DFT-r2SCAN gives K3SrF5 (P-6m2) an enthalpy of formation of -3.23 eV per atom. r²SCAN+rVV10 gives ScNiAg3Bi3 (P3m1) (no spin) an enthalpy of formation of -0.15 eV per atom.